DFT results

compound, case, functional, remark, d(Ni–C) at the TS (bond cleaved) [Å], lower bound on the magnitude of the imaginary frequency at the transition state [1/cm]
bare Ru(0001), "reaction Ni(CO)4 → Ni(CO)3* + CO* (dissociative adsorption), 1.01 nm² cell", r2SCAN+rVV10, other bonds change too, 2.05, 40